At the HISS + one-dimensional multiphonon theory with HSE06 coupling level, the C self-interstitial (C(i)) in beta-SiC (N↑ − N↓ equivalent to 1 μB at q = +1 and 2 μB at q = 0) (remark: a lower electronic state was found; the spin is unsure; from an extrapolated curve; other routes probably dominate; such values missed their lab check badly, and real capture can be far faster) shows a direct multiphonon capture cross-section at 300 K (hole capture at charge 0) of 2.3e-20 cm².